Calculated properties

Ta4N5 [I4/m, No. 87], O_i migration, O adjacent to 3 Ta and 4 N at the highest saddle of the three-dimensional diffusion path, with host N shifted out of lattice positions / r2SCAN / energy ħω of the lower of the two O modes transverse to the diffusion path (frozen lattice) 79 meV / higher O vibrational frequency ħω normal to the jump path in a rigid host lattice 101 meV